{"compound": "clean ruthenium (0001) surface", "system": "reaction Ru(tmm)(CO)3 → Ru(tmm)(CO)2* + CO* (Ru(tmm)(CO)3 = tricarbonyl(trimethylenemethane)ruthenium) at a full inhibitor layer of bis(dimethylamino)dimethylsilane (bound by SiMe2(NMe2)2 → SiC6H17N2* + ½ H2; 1.9 per nm²), less one molecule per cell,, A = 1.57 nm² per cell", "method": "rev-vdW-DF2//r²SCAN+rVV10", "remark": "not checked against measurements", "reaction energy (from the separated reactants to the adsorbed products) [eV]": -2.90}
{"compound": "clean cobalt (0001) surface", "system": "reaction [C5H7O2]* + Hf(NMe2)4 → NMe2* + [C5H7O2]Hf(NMe2)3* (Hf(NMe2)4 = tetrakis(dimethylamido)hafnium) at a full inhibitor layer of acetylacetone (enol) (bound by Hacac → C5H7O2* + ½ H2; 2.7 per nm²), less one molecule per cell,, A = 1.47 nm² per cell", "method": "r²SCAN+rVV10", "remark": "not checked against measurements", "reaction energy (from the separated reactants to the adsorbed products) [eV]": -0.80}
{"compound": "Ta(NH2)I2*-to-Ta(HI)(NH)I* step on an ε-TaN(10-11) slab terminated by N atoms", "method": "r²SCAN+rVV10//rev-vdW-DF2", "remark": "this method puts whole depositions too far uphill", "reaction energy (each species adsorbed separately) [eV]": 1.27}
{"compound": "reaction Co(Me-amd)2* → Co(CH3NC(CH3)NCH2)(Me-amd)* + H* on Al/Co-terminated CoAl(110)", "system": "Me-amd: N,N'-dimethylacetamidinate", "method": "optB88-vdW//rev-vdW-DF2", "remark": "this method puts whole depositions too far uphill", "reaction energy (each species adsorbed separately) [eV]": -0.21}